1. TlBi2O4Br [P4/mmm, no. 123]: DFT-HSE06 calculated band gap 2.22 eV
2. ordered ZnTe0.75S0.25 [P-43m, no. 215]: r2SCAN+rVV10 net magnetic moment 0.00 μB/atom